DFT results

At the PBEsol level, NbWRu2Ni4Si10 [C2] shows a mean atomic volume of 14.2 A^3/atom. According to PBEsol, Ba5YC6 [C2/m, no. 12] has a mean atomic volume of 22.2 A^3/atom. According to GFN1-xTB (tight binding), Pb5Se4Te [P-3m1, no. 164] has a mean atomic volume of 33.6 A^3/atom. At the rVV10 level, C10H16N2O3Te4 [C2/c, no. 15] shows a mean atomic volume of 12.9 A^3/atom. At the GFN1-xTB (tight binding) level, Mo2SSe3 [P3m1, no. 156] (under biaxial strain of -1.5% in the (0001) plane) (remark: doubtful: it relaxed to a cell whose proportions differ from the given one's by over 8%) shows a mean atomic volume of 19.1 A^3/atom. At the rev-vdW-DF2 level, TaRe2S3Se3 [Cm, no. 8] shows a mean atomic volume of 19.5 A^3/atom. At the PBEsol level, InGaB2N4 [I-42m] shows a mean atomic volume of 9.1 A^3/atom. According to MEAM (force field), Fe2Ni [Immm, no. 71] (remark: doubtful: it relaxed to a cell whose proportions differ from the given one's by over 8%) has a mean atomic volume of 11.6 A^3/atom. According to r2SCAN+rVV10, Hf4CN [I41md] has a mean atomic volume of 15.7 A^3/atom. According to PET-OMat-S (machine-learned potential), Ti3MnFe2 [P4/mmm, no. 123] has a mean atomic volume of 13.0 A^3/atom. At the r2SCAN level, Na2Zn3Cd5P2As4 [Fmm2] shows a mean atomic volume of 23.2 A^3/atom. According to PET-OMat-S (machine-learned potential), In6GaAs6Sb [R3m, no. 160] has a mean atomic volume of 29.8 A^3/atom.